{"formula": "AlFeO5P(010) slab", "sg": "P2_1/c, no. 14", "case": "top layer O, then AlO2, from the bulk band edges", "xc": "DFT-HSE06", "E_vac − E_VBM [eV]": 7.2}
{"formula": "GeO4V(110) slab", "sg": "Cmmm, no. 65", "case": "top layer O, then V, from the bulk band edges", "xc": "r²SCAN+U", "E_vac − E_VBM [eV]": 6.8}